First-principles data

W on Hf's site next to a vacancy of Hf in monoclinic HfO2 in P21/c (net spin 1 μB at charge +1 and 0 μB at charge 0, in a metastable form at charge 0) was studied in HISS (remark: one charge is never the lowest (negative U); the host also self-traps holes; from an extrapolated curve; such barriers missed their lab check, and real ones can be far lower), where its classical h⁺ capture barrier (CCD curve crossing, q_initial = 0) equals 0.07 eV.
The reaction O-SiH2(NHtBu)* + iPrOH → O-SiH2(OiPr)* + tBuNH2 (co-reactant's ligand exchange; following O-H* + SiH2(NHtBu)2 → O-SiH2(NHtBu)* + tBuNH2; the grafted Si is bonded to one O of the surface) on α-cristobalite SiO2(101) with a single-silanol density of 4.9 nm⁻² (1.63 nm² surface cell) was studied in HSE06-D3(BJ)//r²SCAN+rVV10 (remark: r2SCAN+rVV10 missed its lab check on barriers; a higher saddle may lie on the way; the by-product is still bonded), where its transition-state energy relative to the adsorbed products equals 0.19 eV.
Within RPBE at r²SCAN's lattice, a pair made of an oxygen substitutional on phosphorus and a silicon substitutional on indium (O_{P}–Si_{In}) in InP (charge 0, Cs symmetry, local vibrational mode: the 2nd highest of 8, an asymmetric P-Si-P stretch) is found to have a harmonic frequency calculated in the 64-atom host supercell with one k-point of 442 1/cm.
WOF4 adsorbed at 3.2 N(CH3)2 nm⁻² precoverage on the Si-terminated tetragonal WSi2(112) surface (1.24 nm² surface supercell) was studied in RPBE//rev-vdW-DF2 (remark: the same calculation in rev-vdW-DF2 missed its lab check on clean surfaces), where its adsorption energy E_ads (negative = bound) equals 0.22 eV and its change in E_ads with respect to the pristine surface (positive = less strongly bound) equals 0.23 eV.
Within r²SCAN with semicore states, an O atom (bonded to 4 In at 2.15 to 2.48 Å) in amorphous In-Zn mixed oxide with a molar In-to-Zn ratio of 5:1 (sample 5, generated by quenching, no defect introduced) (remark: such values missed their lab check; a learned potential made the glass; the sign means little, as η is near 1) is found to have a ¹⁷O quadrupole coupling constant (C_Q) of 1.67 MHz.
The reaction Cl(g) + H* → HCl(g) (abstraction by a radical) at a surface Si atom on H-covered 3C-SiC(001) 2×1 surface (surface cell area 1.52 nm²) was studied in RPBE//r²SCAN+rVV10 (remark: r2SCAN+rVV10 missed its lab check on barriers; no saddle was found; the barrier from the intact adsorbed state is unknown; the path is probably at a poor site), where its overall kinetic barrier for reaction and desorption (largest cumulative climb between any state and a later one) equals 0.05 eV.
Within rev-vdW-DF2, the reaction Co(tmeda)(C2H5)Cl* → Co(tmeda)(C2H4)Cl* + H* on Co(0001) (tmeda: tetramethylethylenediamine) (remark: this method missed its lab check; the barrier may be far too high, as the path may not begin at the reactant's lowest pose; further bonds break past the saddle) is found to have a barrier height from the adsorbed reactant to the transition state of 1.46 eV.
HCOOH* dissociation into HCOO* + H* on the Mo(321) surface at an acac coverage of 1.8 nm⁻² (1.67 nm² cell, acac: acetylacetonate) was studied in harmonic transition-state theory on r²SCAN+rVV10//rev-vdW-DF2 (remark: the same calculation in rev-vdW-DF2 missed its lab check on clean surfaces' barriers; the layer has a lower arrangement that the search missed; any barrier to entering the layer is left out), where its log₁₀ of the reaction probability per gas-surface collision at 300 °C, without blocking by the layer equals 0.0.